Computed values

When the gas-phase dissociative electron attachment e⁻ + Mo(NtBu)2Br2 → Mo(NtBu)Br2⁻ + NtBu is calculated with B2GP-PLYP-D3(BJ)//ωB97X-D3(BJ) (remark: not checked against measurements; the double hybrid and the other functionals disagree; a ground state's spin is unsure), the thermochemical threshold at 0 K is 3.69 eV.

We ran ωB97M-V//ωB97X-D3(BJ) on the gas-phase dissociative electron attachment e⁻ + CClBr3 → CClBr2⁻ + Br (remark: not checked against measurements) and found that its thermochemical threshold at 0 K is 0.01 eV.

When the gas-phase dissociative ionization e⁻ + VOCl → VCl + O⁺ + 2 e⁻ is calculated with r2SCAN-D4//ωB97X-D3(BJ) (remark: not checked against measurements), the thermochemical threshold at 0 K is 20.15 eV.

When the gas-phase dissociative electron attachment e⁻ + Me2NNH2 → (CH3)2NNH + H⁻ (parent molecule: 1,1-dimethylhydrazine) is calculated with ωB97M-V//ωB97X-D3(BJ) (remark: not checked against measurements), the thermochemical threshold at 0 K is 2.60 eV.

We ran CCSD(T)//ωB97X-D3(BJ) on the gas-phase ion-pair formation e⁻ + GeH2(NCMe) → GeH2⁻ + MeCN⁺ + e⁻ (NCMe: acetonitrile) (remark: not checked against measurements) and found that its thermochemical threshold at 0 K is 11.71 eV.

When the gas-phase dissociative electron attachment e⁻ + ZrCl(OH) → Zr(OH)⁻ + Cl is calculated with B2GP-PLYP-D3(BJ)//ωB97X-D3(BJ) (remark: not checked against measurements; a ground state's spin is unsure; spin-contaminated), the thermochemical threshold at 0 K is 4.87 eV.

When the polar dissociation of an isolated MnH(CO)3 molecule to MnH(CO)2⁻ and CO⁺ by electron impact is calculated with CCSD(T)//ωB97X-D3(BJ) (remark: not checked against measurements; some of this molecule's thresholds have a large triples correction; a ground state's spin is unsure; spin-contaminated), the thermochemical threshold at 0 K is 13.65 eV.

We ran ωB97M-V//ωB97X-D3(BJ) on the gas-phase DEA channel Mn(CO)2 + e⁻ → Mn(CO)⁻ + CO (remark: not checked against measurements; spin-contaminated) and found that its thermochemical threshold at 0 K is -0.14 eV.

We ran B2GP-PLYP-D3(BJ)//ωB97X-D3(BJ) on the gas-phase dissociative electron attachment e⁻ + ZnEt2(PMe3) → ZnEt(PMe3) + C2H5⁻ (remark: not checked against measurements) and found that its thermochemical threshold at 0 K is 3.14 eV.

When the CO⁺ + Ru + 2e⁻ fragmentation channel of gas-phase Ru(CO) under electron ionization is calculated with B2GP-PLYP-D3(BJ)//ωB97X-D3(BJ) (remark: not checked against measurements; an atom's spin-orbit lowering may be too small), the thermochemical threshold at 0 K is 16.20 eV.

We ran r2SCAN-D4//ωB97X-D3(BJ) on the gas-phase dissociative ionization e⁻ + C7F8 → C7F7 (SMILES F[C](F)c1c(F)c(F)c(F)c(F)c1F) + F⁺ + 2 e⁻ (parent molecule: octafluorotoluene) and found that its thermochemical threshold at 0 K is 22.35 eV.

We ran B2GP-PLYP-D3(BJ)//ωB97X-D3(BJ) on the gas-phase DEA channel Ta(NH2)3 + e⁻ → Ta(NH2)2⁻ + NH2 (remark: not checked against measurements; spin-contaminated) and found that its thermochemical threshold at 0 K is 4.16 eV.

We ran ωB97M-V//ωB97X-D3(BJ) on the gas-phase dissociative ionization e⁻ + MoO2HCl → MoO2H + Cl⁺ + 2 e⁻ (remark: not checked against measurements) and found that its thermochemical threshold at 0 K is 17.41 eV.

We ran r2SCAN-D4//ωB97X-D3(BJ) on the gas-phase ion-pair formation e⁻ + WHCl4 → WCl4⁺ + H⁻ + e⁻ (remark: not checked against measurements) and found that its thermochemical threshold at 0 K is 9.21 eV.

We ran r2SCAN-D4//ωB97X-D3(BJ) on F⁺ fragment ion production via e⁻ + BFCl2 → BCl2 + F⁺ + 2e⁻ in the gas phase (remark: not checked against measurements) and found that its thermochemical threshold at 0 K is 24.44 eV.

When the gas-phase dissociative electron attachment e⁻ + tBuOH → (CH3)2COH⁻ + CH3 (parent molecule: tert-butanol) is calculated with PBE0-D3(BJ)//ωB97X-D3(BJ) (remark: not checked against measurements), the thermochemical threshold at 0 K is 3.64 eV.

We ran CCSD(T)//ωB97X-D3(BJ) on the gas-phase dissociative electron attachment e⁻ + AlMeF2 → AlF2⁻ + CH3 (remark: not checked against measurements) and found that its thermochemical threshold at 0 K is 1.63 eV.

We ran PBE0-D3(BJ)//ωB97X-D3(BJ) on the reaction CoI2(g) + e⁻ → CoI⁺(g) + I(g) + 2e⁻ (remark: not checked against measurements; includes a large, rough spin-orbit shift; an electronic state is unsure) and found that its thermochemical threshold at 0 K is 11.12 eV.

We ran B2GP-PLYP-D3(BJ)//ωB97X-D3(BJ) on the gas-phase dissociative electron attachment e⁻ + LaOCl → LaO⁻ + Cl (remark: not checked against measurements) and found that its thermochemical threshold at 0 K is 3.95 eV.

We ran CCSD(T)//ωB97X-D3(BJ) on electron-impact ion-pair formation from gas-phase TeBr(NH2) giving Te(NH2)⁺ and Br⁻ (remark: not checked against measurements; a ground state's spin is unsure) and found that its thermochemical threshold at 0 K is 7.13 eV.

We ran CCSD(T)//ωB97X-D3(BJ) on the reaction ReO3F(g) + e⁻ → ReO3⁺(g) + F(g) + 2e⁻ (remark: not checked against measurements; some of this molecule's thresholds have a large triples correction) and found that its thermochemical threshold at 0 K is 15.79 eV.

When the gas-phase ion-pair formation e⁻ + cyclohexene → C6H9⁺ (SMILES [CH]1C=CCCC1) + H⁻ + e⁻ is calculated with CCSD(T)//ωB97X-D3(BJ) (remark: not checked against measurements), the thermochemical threshold at 0 K is 9.88 eV.

We ran PBE0-D3(BJ)//ωB97X-D3(BJ) on the reaction RhBr(CO)3(g) + e⁻ → Rh(CO)3⁺(g) + Br(g) + 2e⁻ (remark: not checked against measurements) and found that its thermochemical threshold at 0 K is 10.70 eV.

When the gas-phase dissociative ionization e⁻ + RuF(CO)4 → Ru(CO)4 + F⁺ + 2 e⁻ is calculated with B2GP-PLYP-D3(BJ)//ωB97X-D3(BJ) (remark: not checked against measurements), the thermochemical threshold at 0 K is 20.57 eV.